Q: What does VASP (PBEsol with hybrid band edges) give for 3C-SiC, doped with 10^16.5 cm⁻³ Al, grown at 1200 °C with anion share 0.6?
A: The log₁₀ of the hole density in cm⁻³ is 16.49, the acceptor transition level relative to the VBM is 0.0839 eV, the log10 of the compensating charge density in cm⁻³ is 12.63 and the dopant chemical potential relative to saturation is -0.773 eV.

Q: What does our DFT code (r²SCAN) give for Si, doped with 10^19.4 cm⁻³ Ga, grown at 650 °C?
A: The log₁₀ of the hole density in cm⁻³ is 19.40, the acceptor transition level relative to the VBM is 0.0398 eV and the dopant chemical potential relative to saturation is -0.0497 eV.

Q: What does our DFT code (r²SCAN) give for Ga-doped Ge with a doping level of 10^17.9 cm⁻³ and a growth temperature of 900 °C?
A: The log₁₀ of the hole density in cm⁻³ is 18.27, the acceptor transition level relative to the VBM is 0.00847 eV, the log₁₀ of the solute saturation concentration in cm⁻³ is 20.94 and the dopant chemical potential relative to saturation is -1.30 eV.

Task: estimate the VASP (PBEsol) result for an AlSb-based mixed crystal with 10% AlAs and dopant densities of 10^19.7 silicon and 10^19.5 tellurium atoms per cm³, grown with anion share 0 at 900 °C.
Answer: log₁₀ of the hole density in cm⁻³ 19.26, log₁₀ of the solute saturation concentration in cm⁻³ 19.94 and dopant chemical potential relative to saturation -0.138 eV